Compound	Symmetry	Functional	Result	experiment
sphalerite ZnTe	-	r²SCAN	density 5.60 g/cm^3; decomposition energy (negative if stable) -403 meV per atom; cohesive energy E_c 2.43 eV/atom	density = 5.636 g/cm³ (zincblende), cohesive energy = 2.4 eV per atom
Ba12Ga3O5	Ia-3d	HSE06+D3	density 4.99 g/cm^3; decomposition energy (negative if stable) 113 meV per atom	-
triclinic BaY2Si2O7F2	P-1	r²SCAN	density 4.63 g/cm^3; decomposition energy (negative if stable) -7 meV per atom; cohesive energy E_c 6.61 eV/atom	-
tetragonal MgCdSe2	P-4m2	r²SCAN	density 4.44 g/cm^3; decomposition energy (negative if stable) 5 meV per atom; cohesive energy E_c 3.07 eV/atom	-
tetragonal TaMnPd6	P4/mmm	r²SCAN	density 11.99 g/cm^3; decomposition energy (negative if stable) 55 meV per atom; cohesive energy E_c 4.90 eV/atom; DOS(E_F) 0.26 per eV per atom	-
orthorhombic Au2InGa	Pmmn	r²SCAN	density 11.75 g/cm^3; decomposition energy (negative if stable) 14 meV per atom; cohesive energy E_c 3.26 eV/atom; DOS(E_F) 0.36 per eV per atom	-
triclinic Cu3Nb2O8	P-1	r²SCAN+U	density 5.59 g/cm^3; decomposition energy (negative if stable) 16 meV per atom	-
Mg2Ge3O8	C2/m	r²SCAN	density 4.88 g/cm^3; decomposition energy (negative if stable) 37 meV per atom; cohesive energy E_c 5.10 eV/atom	-
orthorhombic Nd3GaO6	Cmc21	HSE	density 6.67 g/cm^3; decomposition energy (negative if stable) -10 meV per atom	-
spinel LiFeCr4O8	-	r²SCAN+U	density 4.65 g/cm^3; decomposition energy (negative if stable) -13 meV per atom	-
YPt7Si2	I4/mmm	r²SCAN+rVV10	density 15.66 g/cm^3; decomposition energy (negative if stable) 0 meV per atom; cohesive energy E_c 6.55 eV/atom; DOS(E_F) 0.27 per eV per atom	-
orthorhombic PbBi2S4	Pnma	r²SCAN+rVV10	density 7.15 g/cm^3; decomposition energy (negative if stable) -3 meV per atom; cohesive energy E_c 3.45 eV/atom	density = 7.04 g/cm³ (galenabismuthite, 298 K, specific gravity)